Computed values

PBEsol predicts that La6FeRuBi2 (R3m) has a density of states within about 0.4 eV of the Fermi energy of 0.803 states/eV per atom and a frequency of the highest optical mode at Γ in the computed cell of 204.4 1/cm. rMGGAC predicts that Rb2ZrI6 (Fm-3m) has a theoretical smallest direct gap of 2.354 eV. r2SCAN gives YPtAu2 (P4/mmm) a density of states within about 0.2 eV of the Fermi energy of 0.609 states/eV per atom and a Fermi-surface average of v$_F$ of 5.202 10⁵ m/s. rigid-ion Morse (force field) predicts that SrZnO$_2$ (R$\bar{3}$m) (remark: doubtful: it relaxed to a cell whose proportions differ from the given one's by over 8%) has an elastic modulus C$_{11}$ of 54.08 GPa, an elastic modulus C$_{12}$ of 22.18 GPa, an elastic modulus C$_{13}$ of 34.88 GPa, an elastic modulus C$_{33}$ of 205.2 GPa and an elastic modulus C$_{44}$ of -36.29 GPa. PBEsol predicts that Ti$_4$IrAu (P4/mmm) (remark: without LO-TO splitting) has a highest optical phonon frequency at Γ of 338 1/cm. r2SCAN predicts that VW2 (I4/mmm) (+1.5% shear strain between [001] and [110]) has a mean nearest-neighbour distance of 2.657 angstrom, a shortest V nearest-neighbour distance of 2.657 angstrom and a maximum distance from V to its first-shell neighbors of 2.696 angstrom. PET-OMat-S (machine-learned potential) gives HfThCl$_8$ (I$\bar{4}$m2) (+1% biaxial strain in the (110) plane) an atomic volume of 26.2 Å^3/atom. LDA (VWN) predicts that Ni5Al3 (Cmmm) (+2% biaxial strain in the (100) plane, other dimensions held) has a density of states within about 0.2 eV of the Fermi energy of 0.522 states/eV per atom. WC gives Sr2MgAu (Amm2) an E$_f$ of -0.44 eV/atom. HSE06 predicts that Cu$_2$ZnHfS$_2$Te$_2$ (Fmm2) (at 4 GPa) has a theoretical energy band gap of 1.24 eV. rVV10+SOC gives tetra-auricupride (AuCu) (+2% uniaxial strain along [110]) a density of states within about 0.2 eV of the Fermi energy of 0.321 states/eV per atom, a Fermi-surface average of v$_F$ of 9.458 10⁵ m/s, a strain energy of 0.387 meV per atom and a uniaxial stress σ (positive in tension) of -0.138 GPa. MEAM (force field) gives MnFe$_2$Co$_3$ (P4/mmm) (+1.2% biaxial strain in the (110) plane) a lowest ω$_{opt}$(Γ) (< 0 if imaginary) of 137.0 1/cm.